r2SCAN+rVV10 predicts that the reaction As-As + HF → As-F + H-As of one molecule with one As-As bond in amorphous As2Se3 (at one 2.46 Å bond picked as typical, with the attacked As bonded to 2 Se and 1 As, and the leaving As to 2 Se and 1 As at angles of 88° and 105° to the bond, in the product) (remark: a learned potential made the glass) has a Bader charge on the attacked As atom of 0.94 e, a q_Bader(leaving As) of 0.62 e, a Bader charge of the molecule-derived F of -0.72 e and a Bader charge on the transferred H atom of -0.21 e.